With PBE+D3(BJ), we obtain for β-ZrNCl (pressure: 4.5 GPa) a relative volume change of -6.805 %.

Calculations on ordered Ga0.4Al0.6P (No. 119) (pressure: 1.5 GPa) with GGA-PBE yield a relative volume change of -1.776 %.

Calculations on the silver lanthanum niobium oxide AgLaNb2O7 (No. 119) (pressure: 10 GPa) with GGA-PBEsol yield a relative volume change of -7.842 %.

With r2SCAN meta-GGA, we obtain for intermetallic Pt2Al3 (No. 164) (pressure: 15 GPa) a relative volume change of -7.189 %.

Calculations on AuCu5Sn6 (P-3m1) (at 4 GPa) with r2SCAN meta-GGA yield a relative volume change of -3.984 %.

Calculations on HfSi5C5Sn (No. 156) (pressure: 15 GPa) with GGA-PBEsol yield a relative volume change of -7.476 %.

With GGA-PBEsol, we obtain for TaNiAl2 (I4/mmm) (at 1.5 GPa) a relative volume change of -0.937 %.

With PBE+D3(BJ), we obtain for the molybdenum rhenium sulfide MoReS4 (No. 160) (pressure: 3 GPa) a relative volume change of -4.860 %.

With PBE+D3(BJ), we obtain for 1T-TiSe2 (No. 164) (pressure: 2 GPa) a relative volume change of -3.957 %.

Calculations on Ruddlesden-Popper Sr2TiO4 (I4/mmm) (at 10 GPa) with GGA-PBEsol yield a relative volume change of -6.051 %.

Calculations on ordered Sn0.5Ge0.5C7 (No. 115) (pressure: 8 GPa) with GGA-PBE yield a relative volume change of -2.593 %.

With GGA-PBEsol, we obtain for Al2Cu (I4/mmm) (at 12 GPa) a relative volume change of -8.906 %.

With r2SCAN meta-GGA, we obtain for the titanium vanadium nitride Ti3V2N5 (No. 166) (pressure: 20 GPa) a relative volume change of -5.580 %.

Calculations on the thallium lithium indium chloride Tl2LiInCl6 (No. 164) (pressure: 2 GPa) with GGA-PBE yield a relative volume change of -12.57 %.

With GGA-PBEsol, we obtain for Sc5C3N (No. 186) (pressure: 6 GPa) a relative volume change of -4.350 %.

With GGA-PBEsol, we obtain for Co5Ni2SiGe3 (No. 187) (pressure: 12 GPa) a relative volume change of -5.166 %.

With r2SCAN meta-GGA, we obtain for the strontium indium vanadium oxide SrInVO4 (No. 107) (pressure: 5 GPa) (remark: doubtful: the cells may be in different spin or electronic states, so their differences needn't come from the stated change) a relative volume change of -4.109 %.

With GGA-PBE, we obtain for nitratine (NaNO3) (No. 167) (pressure: 3 GPa) a relative volume change of -8.968 %.

With GGA-PBEsol, we obtain for the lanthanum bismuth titanium oxide LaBiTi2O6 (No. 123) (pressure: 12 GPa) a relative volume change of -5.449 %.

With rVV10, we obtain for MgGe2PbO5 (No. 156) (pressure: 1 GPa) a relative volume change of -2.647 %.

Calculations on the barium aluminum tin oxide BaAl2SnO6 (No. 155) (pressure: 3 GPa) with GGA-PBE yield a relative volume change of -2.054 %.

Calculations on the rhenium oxide Re3O4 (No. 166) (pressure: 9 GPa) with GGA-PBEsol yield a relative volume change of -2.547 %.

Calculations on the gold gallium aluminum hydride Au6GaAlH12 (No. 166) (pressure: 3 GPa) with rev-vdW-DF2 yield a relative volume change of -14.54 %.

Calculations on intermetallic AgPd3Zn4 (No. 166) (pressure: 6 GPa) with GGA-PBEsol yield a relative volume change of -3.634 %.